1. Si (silicon) in Fd-3m, No. 227, substitutional Cr on the Si site at the 30° Shockley partial dislocation, Burgers vector 1/6⟨112⟩, line along ⟨110⟩, glide plane (111), core structure: glide set, with its core atoms paired along the line, one defect per 15.4 Å of line: r2SCAN (remark: this method missed its lab check) segregation energy to the dislocation with E<sub>F</sub> at VBM + 0.14 eV, sign chosen so that positive means attraction 0.49 eV, segregation energy to the dislocation with E<sub>F</sub> at VBM + 0.73 eV, sign chosen so that positive means attraction 0.88 eV
2. SiC (silicon carbide) in F-43m, No. 216, substitutional Sc on the Si site at the Si core of a Lomer dislocation, Burgers vector 1/2⟨110⟩, line along ⟨110⟩, glide plane (001), core structure: 5/7 ring, one defect per 12.3 Å of line: r2SCAN (remark: this method missed its lab check in Si; the crystal between the cell's cores is strongly sheared) segregation energy to the dislocation with E<sub>F</sub> at VBM + 0.34 eV, sign chosen so that positive means attraction 2.20 eV, segregation energy to the dislocation with E<sub>F</sub> at VBM + 1.66 eV, sign chosen so that positive means attraction 2.20 eV